Task: estimate the r²SCAN+rVV10 result for Si2Cl6 adsorbed on methylated amorphous SiO2 (a model of SiOCH), with 2.8 Si-CH3 and 1.4 OH per nm² (1.45 nm² cell) (remark: one patch of a glass that a learned potential made; the slab may have a lower form).
Answer: shortest Cl–H distance between the molecule and the surface (Cl in the molecule, H in the surface) 2.60 angstrom and q_Bader of the adsorbed molecule 0.02 e

Task: estimate the r²SCAN+rVV10 result for WCl5 adsorbed on a full inhibitor layer of bis(dimethylamino)dimethylsilane (bound by SiMe2(NMe2)2 + H* → SiC4H12N* + C2H7N; 1.8 per nm²) on non-crystalline Al2O3 with 7.2 surface OH groups per square nanometer (surface cell area 1.11 nm²) (remark: it binds more strongly between the inhibitors; one patch of a glass that a learned potential made; the slab has a lower form).
Answer: shortest Cl–H distance between the molecule and the surface (Cl in the molecule, H in the surface) 2.45 angstrom, shortest W–N distance between the molecule and an inhibitor (W in the molecule, N in the inhibitor) 2.32 angstrom, elevation of the precursor's W above the highest non-hydrogen atom of the undisturbed layer 0.2 angstrom and q_Bader of the adsorbed molecule -0.22 e

Q: What does r²SCAN+rVV10 give for trichloro(cyclopentadienyl)hafnium adsorbed on a full inhibitor layer of acetic acid (bound by AcOH + NH2* → C2H3O2* + NH3; 4.3 per nm²), less one molecule per cell, on amorphous Si3N4 with 4.3×10¹⁴ cm⁻² NH2 and 4.3×10¹⁴ cm⁻² NH (surface cell area 1.16 nm²) (remark: one patch of a glass that a learned potential made; the slab has a lower form)?
A: The shortest Cl–H distance between the molecule and the surface (Cl in the molecule, H in the surface) is 2.27 angstrom, the shortest Hf–N distance between the molecule and the surface (Hf in the molecule, N in the surface) is 2.42 angstrom, the shortest Hf–O distance between the molecule and an inhibitor (Hf in the molecule, O in the inhibitor) is 2.19 angstrom, the elevation of the precursor's Hf above the highest non-hydrogen atom of the undisturbed layer is -0.4 angstrom and the q_Bader of the adsorbed molecule is -0.09 e.

Q: What does r²SCAN+rVV10 give for dichlorobis(cyclopentadienyl)hafnium adsorbed on amorphous WO3 with 4.1 × 10¹⁴ OH/cm² (model of W native oxide) (surface cell area 1.46 nm²) (remark: one patch of a glass that a learned potential made)?
A: The shortest Cl–H distance between the molecule and the surface (Cl in the molecule, H in the surface) is 2.12 angstrom and the q_Bader of the adsorbed molecule is 0.10 e.